Simulation summary

When Mg2Cu (Fddd) is measured, a = 5.29, c = 18.33 Å (on the paper's own axes). PBEsol gives Mg2Cu (space group Fddd) (with a the shortest axis and c the longest) a unit-cell parameter a of 5.2218 Å, a cell parameter along the b axis of 8.9194 Å and a c-axis lattice parameter of 18.1413 Å.